Formula, Case, Functional, Remark, "Standard deviation of the whole ESR pattern from In, Ga and H hyperfine splittings [mT]", "Standard deviation of the whole ESR pattern from In, Ga and H hyperfine splittings (without the nucleus that adds most) [mT]", Participation ratio of the spin (as a share of a cell of about 170 atoms)
amorphous InGaZnO4 (cooled at 270 K/ps), "O vacancy (charge +1; the missing O was bonded to 2 In and 1 Ga; nearest metals Ga at 2.0 Å, In at 2.3 Å, In at 2.6 Å, Zn at 2.8 Å and In at 3.1 Å)", LAK on r2SCAN geometries, not checked against measurements; a learned potential made the glass; this form is never the stable one in HSE06, 105.3, 42.4, 0.085